r²SCAN run on Au4Pt [I4/mmm], (001) slab finished: work function = 5.08 eV